* BaCaP2Zn (Cmc21, No. 36), (100)-oriented surface, t_film = 8.3 Å: optPBE-vdW EA 2.9 eV